At the r²SCAN level, Ge-substituted wurtzite ZnO (cation-site fraction 4.17%) with compensating cation vacancies (cation-site fraction 4.17%) (zero pressure, one Zn₄₄Ge₂O₄₈ SQS, single-domain state) (remark: not checked against measurements) shows an elastic constant C11 of 182 GPa, an elastic constant C12 of 107 GPa, an elastic constant C13 of 94 GPa, an elastic constant C33 of 192 GPa and an elastic constant C44 of 36 GPa.